According to PBEsol, the band of the Si-O stretch of O bonded to Hf and Si (mixed with the antisymmetric Hf-O stretch of O bonded to Hf and Si; Si-O stretch of OH bonded to Si; the lower in wavenumber of 2 such; one mode per cell) at the reacting site after the step O-H* + O-HfI3* → (O)2HfI2* + HI (earlier: HfI4 binds at O-H and loses I as HI) on a-SiO$_{2}$ with 4.1 surface OH sites per nm² (1.5 nm² supercell) (remark: such values missed their lab check in r2SCAN+rVV10; one small patch, and a learned potential made the glass; the product may have lower forms) has a harmonic wavenumber of 963 cm-1.